Meep, on r2SCAN+U with the gap of HSE06 run on orthorhombic LaTiO3 [Pnma] finished: wire-grid extinction ratio at 248 nm = 2.0 dB, wire-grid transmittance at 248 nm = 93 %
DFT-r2SCAN run on HgMgO₂ [R-3m] finished: calculated least direct gap = 2.86 eV
DFT-PBEsol run on RhO₂ [I4/m] finished: density = 5.84 g/cm³, energy above competing phases = 93 meV/atom, states at Fermi level = 0.61 per eV per atom [experiment: RhO2 (tetragonal, P42/mnm): density 7.2 g/cm³ (298 K)]
strained cells' stresses (r2SCAN) run on Ag₂GeTeSe₂ [Cmc2₁], temperature: 600, bands: hse06, carriers: holes, doping: 19 finished: longitudinal modulus, as AMSET was given it = 65 GPa
DFT-r2SCAN run on YbTa2O6 [Pnma], (100) surface (remark: may be polar) finished: surface energy = 1.67 J/m²
DFT-HSE06 run on RhSbO₄ [Cmmm] finished: calculated band gap = 1.03 eV
r2SCANh run on KHI₂ [P2₁/m] (remark: without LO-TO splitting) finished: highest zone-center phonon frequency = 1388 cm⁻¹
DFT-r2SCAN run on LiTi2Ru [Fm-3m] finished: net magnetic moment = 0.00 μB per atom
DFT-r2SCAN run on Sc3ZnC [Pm-3m] finished: volume = 18.1 Å³ per atom
DFT-r2SCAN run on PdLiH₂ [P4/mmm] finished: volume = 8.8 Å³ per atom
DFT-r2SCAN run on CoS [F-43m] finished: bulk modulus = 69 GPa
r2SCAN+U run on PdNi₂CaO₆ [Cmmm] finished: density = 5.72 g/cm³, energy above competing phases = 141 meV/atom, states at Fermi level = 0.31 per eV per atom